At the HSE06 on r2SCAN geometries level, an O atom (bonded to 1 In, 1 Ga and 1 Zn; to 2 In, 1 Ga and 1 Zn without the defect; 3.65 Å from the defect) at an O vacancy holding two H (charge 0; as two H on metals; the missing O was bonded to 2 Ga and 1 Zn; nearest metals Ga at 1.9 Å, Zn at 2.1 Å, Ga at 2.2 Å, In at 3.4 Å and Ga at 3.7 Å) in amorphous InGaZnO4 of low density (5.24 g/cm³) (remark: such values missed their lab check; a learned potential made the glass) shows a ¹⁷O C_Q of 3.64 MHz. At the r2SCAN+rVV10 level, the band of the bend of GeH bonded to three Ge (4 modes per cell) at the reacting site before the step Ge-H* + HfCl4 → Ge-HfCl3* + HCl on H-passivated Ge(100)-2×1 surface made up of H–Ge–Ge–H dimers (simulation cell of 1.3 nm²) (remark: not checked against measurements; this method's intensities are noisy on Si and Ge, and weak ones by twofold or more) shows a per-cell infrared absorption intensity for light polarized normal to the surface of 1.3 km/mol. At the DFT (LDA) level, a parallel bilayer of SnSe2 sliding from AbC AbC to AbC BcA stacking (stacking sequence read from the bottom up, capital letters denote anions) (remark: not checked against measurements; the LDA lacks long-range dispersion) shows an interlayer binding energy (in AbC AbC stacking) of 13.83 meV/Å². According to one-shot HSE06 on r2SCAN+rVV10 orbitals and geometries, a free-standing (011) slab of polar orthorhombic (Pca21) ZrO2 with 8 cation layers (polar axis along c, 3 HCl adsorbed on each surface per 38 Å² cell) (remark: not checked against measurements; it may have no barrier to the lower form; some molecules are loosely bound and turn easily; sensitive to the arrangement of H; only metastable; the k-mesh can miss a band edge) has an ionization energy at the positive polar face of 7.61 eV, an ionization potential (IP) of the negative polar face of 8.77 eV, a depth of the conduction band minimum below the vacuum level of the positive polar face of 3.57 eV, an electron affinity E_vac − EC on the side with negative bound polarization charge of 4.73 eV and a computed bandgap (counting any surface states) of 4.04 eV.